DFT results

Q: What does r2SCAN+rVV10 give for the reaction Mo(C6H6)2 → C12H11Mo* + H* (by C-H scission) at a full inhibitor layer of (dimethylamino)trimethylsilane (bound by SiMe3(NMe2) → SiC5H14N* + ½ H2; 2.0 per nm²) on clean W(110) surface (1.48 nm² of surface per supercell) (remark: the inhibitors move aside, over an unknown barrier)?
A: The transition-state C–H distance (reacting atoms) is 1.44 Å, the transition-state H–W distance (reacting atoms) is 1.88 Å and the transition-state C–W distance (reacting atoms) is 2.32 Å.

Task: estimate the r2SCAN+rVV10 result for the reaction AlEt3 → C6H14Al* + H* (by C-H scission; AlEt3 = triethylaluminium) at a full inhibitor layer of butanethiol (bound by BuSH → C4H9S* + ½ H2; 5.9 per nm²), less one molecule per cell, on clean Mo(110) surface (1.54 nm² of surface per supercell) (remark: an unconfirmed saddle; the inhibitors move aside, over an unknown barrier).
Answer: transition-state C–H distance (reacting atoms) 1.56 Å, transition-state H–Mo distance (reacting atoms) 1.82 Å and transition-state C–Mo distance (reacting atoms) 2.20 Å

Task: estimate the r2SCAN+rVV10 result for the reaction Hf(NMe2)4 → C8H23HfN4* + H* (by C-H scission; Hf(NMe2)4 = tetrakis(dimethylamido)hafnium) at a full inhibitor layer of hexafluoroacetylacetone (enol) (bound by Hhfac → C5HO2F6* + ½ H2; 2.5 per nm²) on clean Ru(0001) surface (1.57 nm² of surface per supercell) (remark: the inhibitors move aside, over an unknown barrier).
Answer: transition-state C–H distance (reacting atoms) 1.55 Å, transition-state H–Ru distance (reacting atoms) 1.95 Å and transition-state C–Ru distance (reacting atoms) 2.79 Å

Q: What does r2SCAN+rVV10 give for the reaction RuCp2 → C10H9Ru* + H* (by C-H scission; RuCp2 = bis(cyclopentadienyl)ruthenium) at a full inhibitor layer of acetic acid (bound by AcOH → C2H3O2* + ½ H2; 6.7 per nm²), less one molecule per cell, on clean Cu(111) surface (1.48 nm² of surface per supercell) (remark: an unconfirmed saddle; the inhibitors move aside, over an unknown barrier)?
A: The transition-state C–H distance (reacting atoms) is 1.82 Å, the transition-state H–Cu distance (reacting atoms) is 1.58 Å and the transition-state C–Cu distance (reacting atoms) is 2.01 Å.

Q: What does r2SCAN+rVV10 give for the reaction Ru(EtCp)2 → C14H17Ru* + H* (by C-H scission; Ru(EtCp)2 = bis(ethylcyclopentadienyl)ruthenium) at a full inhibitor layer of 3-hexyne (bound by hexyne → C6H9* + ½ H2; 3.4 per nm²) on clean Co(0001) surface (1.47 nm² of surface per supercell) (remark: an unconfirmed saddle)?
A: The transition-state C–H distance (reacting atoms) is 1.73 Å, the transition-state H–Co distance (reacting atoms) is 1.57 Å and the transition-state C–Co distance (reacting atoms) is 2.16 Å.